First-principles data

compound & space group & case & method & remark & result & expt. \\
\hline
tetragonal MgNb$_2$Ti & No. 123 & - & DFT (PBEsol) & - & elastic stiffness constant C$_{11}$ 224.9 GPa; elastic stiffness constant C$_{12}$ 73.34 GPa; elastic stiffness constant C$_{13}$ 67.41 GPa; elastic stiffness constant C$_{33}$ 203.6 GPa; elastic stiffness constant C$_{44}$ 42.87 GPa & - \\
tetragonal Ti$_3$In & No. 123 & - & DFT (PBEsol) & doubtful: the cell is unstable against strain in DFT & elastic stiffness constant C$_{11}$ 96.13 GPa; elastic stiffness constant C$_{12}$ 135.0 GPa; elastic stiffness constant C$_{13}$ 103.3 GPa; elastic stiffness constant C$_{33}$ 125.0 GPa; elastic stiffness constant C$_{44}$ 72.21 GPa & - \\
hexagonal KIBr$_2$ & No. 194 & - & MACE-MPA-0 (machine-learned potential) & - & elastic stiffness constant C$_{11}$ 13.22 GPa; elastic stiffness constant C$_{12}$ 6.97 GPa; elastic stiffness constant C$_{13}$ 9.39 GPa; elastic stiffness constant C$_{33}$ 19.91 GPa; elastic stiffness constant C$_{44}$ -1.08 GPa & - \\
rhombohedral ZrSi$_3$C$_4$ & No. 160 & - & MACE-MPA-0 (machine-learned potential) & doubtful: the cell is unstable against strain in DFT & elastic stiffness constant C$_{11}$ 175.2 GPa; elastic stiffness constant C$_{12}$ 233.1 GPa; elastic stiffness constant C$_{13}$ 84.30 GPa; elastic stiffness constant C$_{33}$ 420.5 GPa; elastic stiffness constant C$_{44}$ -459.2 GPa & - \\
hexagonal RbBrCl$_2$ & No. 194 & - & PBEsol+D4 & - & elastic stiffness constant C$_{11}$ 11.52 GPa; elastic stiffness constant C$_{12}$ 8.59 GPa; elastic stiffness constant C$_{13}$ 9.58 GPa; elastic stiffness constant C$_{33}$ 17.74 GPa; elastic stiffness constant C$_{44}$ -0.62 GPa & - \\
AgCoP & F-43m & - & MACE-MPA-0 (machine-learned potential) & - & elastic stiffness constant C$_{11}$ 195.8 GPa; elastic stiffness constant C$_{12}$ 81.95 GPa; elastic stiffness constant C$_{44}$ -2.78 GPa & - \\
Ba3PtO4 & I4/mmm & - & MACE-MPA-0 (machine-learned potential) & - & elastic stiffness constant C$_{11}$ 169.0 GPa; elastic stiffness constant C$_{12}$ 92.81 GPa; elastic stiffness constant C$_{13}$ 24.69 GPa; elastic stiffness constant C$_{33}$ 91.19 GPa; elastic stiffness constant C$_{44}$ 0.14 GPa & - \\
PtAgCu2 & Fm-3m & - & EAM (force field) & - & elastic stiffness constant C$_{11}$ 107.9 GPa; elastic stiffness constant C$_{12}$ 125.3 GPa; elastic stiffness constant C$_{44}$ 74.13 GPa & - \\
cubic vanadium & No. 229 & relaxed from R$\bar{3}$m & PET-OMAD-S (machine-learned potential) & - & elastic stiffness constant C$_{11}$ 213.0 GPa; elastic stiffness constant C$_{12}$ 136.4 GPa; elastic stiffness constant C$_{44}$ -6.26 GPa; ΔE vs. BCC -0.26 meV atom⁻¹ & C11 = 228 GPa (single crystal), C12 = 119 GPa (single crystal, 300 K), C44 = 43 GPa (bcc, single crystal, 300 K, adiabatic) \\
SrPb4 & I4/mmm & - & PET-MAD-S 1.6 (machine-learned potential) & - & elastic stiffness constant C$_{11}$ 31.66 GPa; elastic stiffness constant C$_{12}$ 32.88 GPa; elastic stiffness constant C$_{13}$ 29.19 GPa; elastic stiffness constant C$_{33}$ 63.13 GPa; elastic stiffness constant C$_{44}$ 1.76 GPa & - \\
tetragonal ScAg$_2$Ga$_2$ & No. 139 & - & hybrid DFT (HSE06) & doubtful: the cell is unstable against strain in DFT & elastic stiffness constant C$_{11}$ 43.09 GPa; elastic stiffness constant C$_{12}$ 141.9 GPa; elastic stiffness constant C$_{13}$ 71.94 GPa; elastic stiffness constant C$_{33}$ 127.5 GPa; elastic stiffness constant C$_{44}$ 29.46 GPa & - \\
tetragonal Au$_2$AgGa & No. 139 & - & DFT (PBEsol) & doubtful: the cell is unstable against strain in DFT & elastic stiffness constant C$_{11}$ 119.8 GPa; elastic stiffness constant C$_{12}$ 154.8 GPa; elastic stiffness constant C$_{13}$ 123.0 GPa; elastic stiffness constant C$_{33}$ 144.6 GPa; elastic stiffness constant C$_{44}$ 28.78 GPa & - \\
rhombohedral SrAuH$_3$ & No. 160 & - & DFT (PBEsol) & doubtful: the cell is unstable against strain in DFT & elastic stiffness constant C$_{11}$ 81.06 GPa; elastic stiffness constant C$_{12}$ 30.01 GPa; elastic stiffness constant C$_{13}$ 21.68 GPa; elastic stiffness constant C$_{33}$ 41.00 GPa & - \\
cubic HfIr$_2$In & No. 225 & - & DFT (PBEsol) & doubtful: the cell is unstable against strain in DFT & elastic stiffness constant C$_{11}$ 111.5 GPa; elastic stiffness constant C$_{12}$ 274.3 GPa; elastic stiffness constant C$_{44}$ 106.6 GPa & - \\
rhombohedral Ti$_4$WV$_3$C$_4$ & No. 160 & - & DFT (PBEsol) & doubtful: the cell is unstable against strain in DFT & elastic stiffness constant C$_{11}$ 260.3 GPa; elastic stiffness constant C$_{12}$ 183.2 GPa; elastic stiffness constant C$_{13}$ 136.1 GPa; elastic stiffness constant C$_{33}$ 321.4 GPa; elastic stiffness constant C$_{44}$ -1.88 GPa & - \\
Nb3TiRh2 & P4mm & - & PET-OMat-S (machine-learned potential) & - & elastic stiffness constant C$_{11}$ 262.5 GPa; elastic stiffness constant C$_{12}$ 124.3 GPa; elastic stiffness constant C$_{13}$ 161.2 GPa; elastic stiffness constant C$_{33}$ 239.3 GPa; elastic stiffness constant C$_{44}$ -9.58 GPa & - \\